Computed values

CaNb2Ir2 (I4/mmm) by DFT (r2SCAN) => net spin moment 0.00 μ_B/atom
C3O2S2F4 (P21/c) by r2SCAN+rVV10 => net spin moment 0.00 μ_B/atom
trigonal K2PdC2 (potassium palladium carbide) (P-3m1) by r2SCAN+rVV10 => net spin moment 0.00 μ_B/atom
hexagonal LaRh6GaGe3 (lanthanum rhodium gallium germanide) (P-6m2) by DFT (r2SCAN) => net spin moment 0.00 μ_B/atom
Zn2Ta2O7 (P-1) by DFT (r2SCAN) => net spin moment 0.00 μ_B/atom
Pb8Ti7GeO32 (Fmm2) by hybrid DFT (HSE06) => net spin moment 0.00 μ_B/atom
tetragonal intermetallic Tb2MgGa2 (P4/mbm) by DFT (r2SCAN) (remark: 4f moments left out) => net spin moment 0.00 μ_B/atom
tetragonal Tm4ZrN5 (thulium zirconium nitride) (I4/m) by DFT (r2SCAN) (remark: 4f moments left out) => net spin moment 0.00 μ_B/atom